First-principles data

## Zn8Pt4Mg (space group No. 139)
r2SCAN results
absorption of a small sphere in water (400 to 700 nm): 27 μm²/μm³
absorption of a small sphere in water (700 to 1350 nm): 4.4 μm²/μm³